DFT results

Ni2Cu7 (P-62m), Pd substituting for Cu (13-fold site), 14.3% Pd
functional: optB86b-vdW
density of states within about 0.4 eV of the Fermi level: 0.740 states/eV per atom

CaCoSb<sub>2</sub>, (101) thin film, about 8 Å thick, orientation given in the ordered crystal's axes, with phosphorus in place of the outermost antimony
functional: TASK
work function: 3.93 eV